Computed values

DFT (r2SCAN) predicts that nickel replacing platinum (Ni_{Pt}) in Al2 Cu1 Pt1 (P4mm) (1/8 substitution) has a substitution energy of 0.7 eV.

DFT (PBE) predicts that the (10-10) facet of Ga2 In1 O6 Sc1 (P-3m1) (film 11.5 angstroms in thickness) (remark: doubtful: it includes the strain energy of another functional's geometry) has a surface energy of 0.8 J/m².